orthorhombic Ta2CN in No. 51 was studied in r2SCAN meta-GGA, where its lattice constant a equals 5.742 Å, its lattice constant b equals 3.004 Å and its lattice constant c equals 5.211 Å.